The (11-20) face of GaAlInP3 (P3m1) (t_film = 4.0 Å) was studied in r2SCAN+D3(BJ)-ATM, where its surface energy γ equals 0.77 J m⁻².